Calculated properties

[PBE0-D3(BJ)//ωB97X-D3(BJ)] gas-phase conversion of TaI5 to Ta(CH3O)I4 via protonolysis by CH3OH with release of HI (remark: the same calculation in ωB97M-V missed its lab check on transition metals' reaction enthalpies): reaction enthalpy ΔH_r (298 K) = -46.2 kJ/mol
[r²SCAN+rVV10//rev-vdW-DF2] decomposition of chemisorbed or physisorbed CH3NCH2CHN(CH3)CH3 to surface-bound CH3NCH2CHN(CH2)CH3 and H on Ni/Si-terminated NiSi(111) (remark: the same calculation in rev-vdW-DF2 missed its lab check): activation barrier relative to the adsorbed reactant = 1.20 eV
[B2GP-PLYP-D3(BJ)//ωB97X-D3(BJ)] gaseous SiEt2Cl2, name: dichlorodiethylsilane (remark: the ion is at best metastable): adiabatic EA = -0.13 eV
[rev-vdW-DF2] reaction Mo(C6H6)* → Mo(cyclo[CCHCHCHCHCH])* + H* on Mo(321) (remark: this method puts whole depositions too far uphill): ΔE_r (each adsorbed species calculated separately) = -0.37 eV
[PBEsol on rescaled r²SCAN geometries] TiN in Fm-3m, free-standing [100] NW (diameter 0.48 nm), 8 atoms/cell, cell formula Ti4N4: Fermi-level DOS per atom = 0.399 states/(eV atom)
[scalar-relativistic r²SCAN] an isolated pair of neutral Y and Tc atoms, lowest electronic state found: energy gap between the two lowest electronic configurations found at 0.35 Å = 0.99 eV, energy gap between the two lowest electronic configurations found at 0.4 Å = 0.24 eV, energy gap between the two lowest electronic configurations found at 0.45 Å = 0.23 eV, energy gap between the two lowest electronic configurations found at 0.5 Å = 0.23 eV, energy gap between the two lowest electronic configurations found at 0.6 Å = 0.98 eV, energy gap between the two lowest electronic configurations found at 1.6 Å = 0.65 eV
[PBEsol ΔSCF on r²SCAN geometries] Ge-I, substitutional gallium dopant complexed with a substitutional arsenic dopant, at the measured lattice, charge 0, atom: Ga with 3 Ge at 2.42 Å and 1 As at 2.50 Å, part of the defect (remark: such values missed their lab check, which had only other elements; one k-point can split like atoms by about 0.3 eV): Ga 2p core-level shift with respect to Ga_Ge in the -1 charge state = 0.47 eV
[r²SCAN-D4/SMD//B3LYP-D4] Si–O bond cleavage in Si(OH)3-OSi(OH)3 (a cluster model of SiO2) by HF in aqueous solution, with 3 extra explicit water molecules and 1 M etchant, via an associative route (remark: this method missed its lab check): ΔG‡ at 25 °C (maximum rise in G from the reactants or any prior minimum) = 47.8 kJ/mol, log₁₀(k_TST/s⁻¹) per bond (25 °C, [etchant] = 1 M) = 4.4